Simulation summary

formula & case & method & remark & ε(+4/+2) − E_VBM, a-In2O3 [eV] \\
\hline
V_O + 2 H near the a-HfO2/a-In2O3 interface & 1.3 Å into the amorphous In2O3 from interface 1 & HISS & one site in one model; one charge is only metastable; the glass itself may hold the carrier; the passivant doesn't stay bonded at the defect; a nearby site is lower; a lower state of another sort isn't counted; the same calculation in HSE06 missed its lab check & 3.00 \\